Calculated properties

When the reactant complex (RC) for the ligand-exchange reaction Nb(CH3)2F3 + Al(CH3)3 → Nb(CH3)3F2 + Al(CH3)2F in the gas phase (spin singlet) is calculated with PW6B95-D3(BJ)//ωB97X-D3(BJ) (remark: not checked against measurements), the enthalpy at 298 K relative to the separated reactants is -40.0 kJ/mol.

When the reactant complex (RC) for the ligand-exchange reaction RhCl3 + SiH2I2 → RhCl2I + SiH2ClI in the gas phase (spin singlet) is calculated with PBE0-D3(BJ)//ωB97X-D3(BJ) (remark: not checked against measurements; a ground state's spin is unsure), the enthalpy at 298 K relative to the separated reactants is -94.8 kJ/mol.

We ran r2SCAN-D4//ωB97X-D3(BJ) on the product adduct in the gas-phase ligand-exchange reaction of Ti(CH3)Br3 with Al(CH3)3 to give Ti(CH3)2Br2 and Al(CH3)2Br (spin singlet) (remark: not checked against measurements) and found that its enthalpy at 298 K relative to the separated reactants is -48.1 kJ/mol.

We ran ωB97M-V//ωB97X-D3(BJ) (ωB97X-V for some structures) on the reactant complex of the gas-phase oxygen transfer Ru(cymene) + N2O → RuO(cymene) + N2 (triplet; cymene: p-cymene) (remark: not checked against measurements) and found that its enthalpy at 298 K relative to the separated reactants is -86.8 kJ/mol.